Simulation summary

With DFT (r2SCAN), we obtain for Sn3IrPO4 (R3) (element: Sn) a ¹¹⁹Sn Δδ_IS (max − min over sites) of 0.00 mm/s and a quadrupolar splitting (QS) of tin-119 of 5.30 mm/s.